{"formula": "a-GaZnO (Ga:Zn = 2:1)", "case": "O atom (bonded to 2 Ga and 1 Zn; 3.56 Å from the defect) at an O vacancy with one H 2.6 Å away (charge -1; as H on metal; the missing O was bonded to 3 Ga; the metals nearest to the vacant site are Ga at 1.4 Å, Ga at 1.6 Å, Ga at 2.2 Å, Ga at 3.4 Å and Zn at 3.4 Å)", "xc": "LAK on r2SCAN geometries", "remark": "such values missed their lab check; a learned potential made the glass; metals trap two of the electrons", "¹⁷O quadrupolar coupling constant C_Q [MHz]": 4.55}
{"formula": "a-GaZnO (Ga:Zn = 5:1)", "case": "O atom (bonded to 3 Ga; 2.68 Å from the defect) at an O vacancy with one H 3.9 Å away (charge +1; as H on metal; the missing O was bonded to 3 Ga; the metals nearest to the vacant site are Ga at 1.8 Å, Ga at 2.1 Å, Ga at 2.4 Å, Ga at 2.9 Å and Ga at 3.2 Å)", "xc": "LAK on r2SCAN geometries", "remark": "such values missed their lab check; a learned potential made the glass", "¹⁷O quadrupolar coupling constant C_Q [MHz]": 5.06}